Simulation summary

Crystal & Space group & Case & Functional & Remark & Result \\
\hline
Cs₂AgCoCl₆ & P3̄m1, No. 164 & - & GGA-PBEsol & - & calculated band gap 0.78 eV \\
CdMnSe₂ & Cm, No. 8 & +0.8% biaxial strain in the (001) plane & DFT-LDA & doubtful & hole mass (harmonic mean over directions) 0.339 m_e \\